First-principles data

Within r²SCAN+rVV10, W (110) on top of ilmenite-structured MgTiO3 (10−14) (remark: this method failed a lab check: a work of adhesion's change between two substrates) is found to have a work of separation of 1.54 J/m², a work of adhesion (at most twice the metal's surface energy) of 1.54 J/m² and a contact angle of 127 degrees.